First-principles data

We ran HSE06 with spin–orbit coupling on n-type conduction in zinc perrhenate (ZnRe2O8) in P-3m1 and found that its (PF/τ)_max (300 K) is 14 ×10¹⁰ W/(m K² s), its (PF/τ)_max (600 K) is 16 ×10¹⁰ W/(m K² s) and its (PF/τ)_max (900 K) is 15 ×10¹⁰ W/(m K² s). When electrons in Cd4OS3 in Pmn21 is calculated with HSE06 with spin–orbit coupling, the (PF/τ)_max (300 K) is 1.6 ×10¹⁰ W/(m K² s), the (PF/τ)_max (600 K) is 4.5 ×10¹⁰ W/(m K² s) and the (PF/τ)_max (900 K) is 8.1 ×10¹⁰ W/(m K² s). We ran HSE06 with spin–orbit coupling on hole transport in GeSbTe3 in R-3 and found that its (PF/τ)_max (300 K) is 10 ×10¹⁰ W/(m K² s), its (PF/τ)_max (600 K) is 25 ×10¹⁰ W/(m K² s) and its (PF/τ)_max (900 K) is 39 ×10¹⁰ W/(m K² s). When hole transport in α-aluminum trifluoride in R-3c is calculated with HSE06 with spin–orbit coupling (remark: The holes are so heavy that they may hop rather than move in bands, which the calculation assumes), the (PF/τ)_max (300 K) is 27 ×10¹⁰ W/(m K² s), the (PF/τ)_max (600 K) is 43 ×10¹⁰ W/(m K² s) and the (PF/τ)_max (900 K) is 47 ×10¹⁰ W/(m K² s). When holes in Li2ZrF6 in C2/c is calculated with r²SCAN with spin–orbit coupling (remark: The holes are so heavy that they may hop rather than move in bands, which the calculation assumes), the (PF/τ)_max (300 K) is 10 ×10¹⁰ W/(m K² s), the (PF/τ)_max (600 K) is 12 ×10¹⁰ W/(m K² s) and the (PF/τ)_max (900 K) is 11 ×10¹⁰ W/(m K² s). We ran r²SCAN with spin–orbit coupling on hole transport in ScGeSe3 in Cmc21 (remark: The undoped crystal's own electrons and holes change the coefficient by 10 μV/K or more up to 10²¹ per cm³ at 300 K, up to 10²¹ at 600 K and up to 10²¹ at 900 K, and the second set's often at heavier doping and lower temperature too. Those values, of which some even have their sign reversed, hang on the overlap, and on giving electrons and holes the same relaxation time. r2SCAN can close a real gap. HSE06 gives these bands no gap) and found that its (PF/τ)_max (300 K) is 0.00046 ×10¹⁰ W/(m K² s) and its (PF/τ)_max (600 K) is 0.00024 ×10¹⁰ W/(m K² s). We ran HSE06 with spin–orbit coupling on electrons in Ba2InTaO6 in Fm-3m and found that its (PF/τ)_max (300 K) is 26 ×10¹⁰ W/(m K² s), its (PF/τ)_max (600 K) is 41 ×10¹⁰ W/(m K² s) and its (PF/τ)_max (900 K) is 45 ×10¹⁰ W/(m K² s). When hole transport in SrAg2Se2 in P-3m1 is calculated with r²SCAN with spin–orbit coupling (remark: The undoped crystal's own electrons and holes change the coefficient by 10 μV/K or more up to 10¹⁸ per cm³ at 900 K, and the second set's often at heavier doping and lower temperature too. Those values hang on the gap, and on giving electrons and holes the same relaxation time. r2SCAN usually makes a gap too narrow. HSE06 gives these bands a gap of 1.39 eV), the highest power factor normalised by the relaxation time at room temperature with a Seebeck coefficient of magnitude no less than 100 microvolts per K is 8.3 ×10¹⁰ W/(m K² s). When hole transport in Bi2GeSe4 in R3m is calculated with HSE06 with spin–orbit coupling, the (PF/τ)_max (300 K) is 6.6 ×10¹⁰ W/(m K² s), the (PF/τ)_max (600 K) is 12 ×10¹⁰ W/(m K² s) and the (PF/τ)_max (900 K) is 15 ×10¹⁰ W/(m K² s). We ran HSE06 with spin–orbit coupling on hole transport in zirconium(IV) selenide (ZrSe2) in R-3m and found that its highest power factor normalised by the relaxation time at room temperature with a Seebeck coefficient of magnitude no less than 100 microvolts per K is 6.6 ×10¹⁰ W/(m K² s). We ran r²SCAN with spin–orbit coupling on n-type conduction in silver(I) permanganate (AgMnO4) in P21/c (remark: The undoped crystal's own electrons and holes change the coefficient by 10 μV/K or more up to 10¹⁸ per cm³ at 600 K and up to 10²⁰ at 900 K, and the second set's often at heavier doping and lower temperature too. Those values, of which some even have their sign reversed, hang on the gap, and on giving electrons and holes the same relaxation time. r2SCAN usually makes a gap too narrow. HSE06 gives these bands a gap of 1.41 eV) and found that its (PF/τ)_max (300 K) is 12 ×10¹⁰ W/(m K² s), its (PF/τ)_max (600 K) is 17 ×10¹⁰ W/(m K² s) and its (PF/τ)_max (900 K) is 19 ×10¹⁰ W/(m K² s). When n-type conduction in BaCaGa4O8 in Imm2 is calculated with r²SCAN with spin–orbit coupling, the (PF/τ)_max (300 K) is 2.5 ×10¹⁰ W/(m K² s), the (PF/τ)_max (600 K) is 7.0 ×10¹⁰ W/(m K² s) and the (PF/τ)_max (900 K) is 13 ×10¹⁰ W/(m K² s). We ran r²SCAN with spin–orbit coupling on hole transport in In3AlSb4 in I-42m (remark: The undoped crystal's own electrons and holes change the coefficient by 10 μV/K or more up to 10¹⁸ per cm³ at 600 K and up to 10¹⁹ at 900 K, and the second set's often at heavier doping and lower temperature too. Those values, of which some even have their sign reversed, hang on the gap, and on giving electrons and holes the same relaxation time. r2SCAN usually makes a gap too narrow. HSE06 gives these bands a gap of 0.64 eV) and found that its highest power factor normalised by the relaxation time at 900 K with a Seebeck coefficient of magnitude no less than 100 microvolts per K is 29 ×10¹⁰ W/(m K² s). We ran HSE06 with spin–orbit coupling on electrons in Sr4CaF10 in I4/m and found that its (PF/τ)_max (300 K) is 3.1 ×10¹⁰ W/(m K² s), its (PF/τ)_max (600 K) is 8.5 ×10¹⁰ W/(m K² s) and its (PF/τ)_max (900 K) is 15 ×10¹⁰ W/(m K² s). When hole transport in Rb2Sn2O3 in R-3m is calculated with HSE06 with spin–orbit coupling, the (PF/τ)_max (300 K) is 2.0 ×10¹⁰ W/(m K² s), the (PF/τ)_max (600 K) is 5.4 ×10¹⁰ W/(m K² s) and the (PF/τ)_max (900 K) is 9.6 ×10¹⁰ W/(m K² s). We ran r²SCAN with spin–orbit coupling on hole transport in TmBi2O4Br in P4/mmm and found that its highest power factor normalised by the relaxation time at room temperature with a Seebeck coefficient of magnitude no less than 100 microvolts per K is 13 ×10¹⁰ W/(m K² s).